PbZnS2 (R-3m) by PET-MAD-S 1.6 (machine-learned potential) -> elastic constant C44 29.50 GPa, Poisson's ratio (Hill average) 0.363, longitudinal speed of sound in a polycrystal 3.964 km/s, transverse speed of sound in a polycrystal 1.837 km/s, elastic Debye temperature 223.4 K
trigonal Mn4Sn2CN (P-3m1, trigonal) by PET-OMat-S (machine-learned potential) -> elastic constant C44 44.46 GPa